Q: What does PBEsol+SOC give for Cr substituting for Ag (CrAg) in stannite Ag2ZnSnS4 (x_Cr = 25%) (remark: doubtful: the moment doesn't fit the electron count, so bands are partly filled on this k-mesh)?
A: The total magnetization of the cell is 4.827 μ_B, the maximum local spin moment is 3.749 μ_B and the maximum absolute site-resolved orbital moment m_orb is 0.024 μ_B.

Q: What does rev-vdW-DF2 give for Bi substituting for Se (BiSe) in a sheet of ZrSeTe (substitution level 1/12) (remark: doubtful: it includes the strain energy of another functional's geometry)?
A: The substitutional energy is 2.13 eV.

Task: estimate the vdW-DF2 result for hexagonal CaMgIn [P-62m] (remark: doubtful: it includes the strain energy of another functional's geometry).
Answer: formation energy -0.32 eV/atom

Q: What does CHGNet 0.3.0 (machine-learned potential) give for rhombohedral CoRhF6 [R-3]?
A: The Voigt–Reuss–Hill shear modulus is 16.60 GPa, the Hill Young's modulus EH is 39.91 GPa, the c11 is 40.07 GPa, the c12 is 1.43 GPa, the c13 is 19.52 GPa and the c33 is 53.99 GPa.

Q: What does r2SCAN meta-GGA give for hexagonal NbW2C3 [P-6m2]?
A: The density of states within about 0.4 eV of the Fermi energy is 0.366 states/eV per atom.

Q: What does PET-OMat-S (machine-learned potential) give for Sb substituting for Cd in Mg2CdZnS4 [I-42m] (1 in 5)?
A: The substitutional energy is 2.47 eV.

Task: estimate the HSE06 hybrid DFT result for Sn substituting for Ti (SnTi) (site 4 of 4) in monoclinic HfTi4NbN6 [Pm] (substitution level 1/8).
Answer: density of states within about 0.4 eV of the Fermi energy 0.258 states/eV per atom

Q: What does mTASK give for a neutral Hf vacancy (VHf) (site 2 of 4) in rhombohedral Hf7C3 [R-3m] (30-site supercell)?
A: The density of states within about 0.4 eV of the Fermi energy is 0.519 states/eV per atom.

Task: estimate the HSE06 hybrid DFT result for tetragonal Nb2Rh9Zn [P4/mmm].
Answer: formation energy -0.56 eV/atom

Task: estimate the vdW-DF-C09 result for N substituting for Se (NSe) in shandite-type Ni3In2Se2 (substitution level 1/8).
Answer: density of states within about 0.4 eV of the Fermi energy 0.505 states/eV per atom

Q: What does HISS give for orthorhombic FeGeOS [P2_12_12_1]?
A: The magnetic moment is 0.50 μB/atom.

Q: What does HSE06 hybrid DFT give for trigonal Pt3GeBi5 [P31m] (remark: doubtful: it includes the strain energy of another functional's geometry)?
A: The formation energy is -0.29 eV/atom.